Computed values

[r2SCAN] Ga₃PSe₃ (Pmn2₁, no. 31), at 600 kelvin: κ-weighted median phonon group velocity for transport along the least conductive direction = 1.6 km s⁻¹, median lifetime of phonons carrying heat along the worst-conducting direction = 21 ps
[r2SCAN] cubic AsB (F4̄3m, no. 216), B 1s core level, reference: ZrB2, in space group 191: binding energy relative to the valence band maximum = 188.35 eV, chemical shift of the core level = 0.45 eV, core-level shift in the initial-state approximation = 0.37 eV, core-hole screening contribution to the binding energy shift = 0.08 eV
[r2SCAN+U] Cr₂O₈ScY (F222, no. 22) (remark: may be too low, without LO-TO splitting): maximum phonon wavenumber = 951 cm-1
[r2SCAN] CsDyMo₂O₈ (P2/c, no. 13), at 300 kelvin: median vg (heat carriers, highest-κ direction) = 1.4 km s⁻¹, median heat-carrier lifetime in the most thermally conductive direction = 1.3 ps